First-principles data

compound, space group, method, states at the Fermi level [per eV per atom]
tetragonal Hf4TiPd, P4/mmm, r2SCAN, 1.06
trigonal Y3Bi2Te, P-3m1, r2SCAN+rVV10, 0.30